crystal  symmetry  system  theory  result
wurtzite GaN  -  molybdenum incorporated on the gallium sublattice, charge state +2, total spin 1/2, point group approx. Cs  DD-PBE0 on HSE06 geometries  total spin population on the Ga atoms 0.09 electrons; total spin population on the Mo atoms 0.74 electrons; total spin population on the N atoms 0.17 electrons
β-Ga2O3  C2/m  Li on Ga's site, charge 0, spin 1, on the Ga site with 4 O at a mean 1.84 Å, about C1 symmetry  PBEsol on HSE06 geometries  total spin population on the Ga atoms -0.03 electrons; total spin population on the Li atoms -0.01 electrons; total spin population on the O atoms 2.04 electrons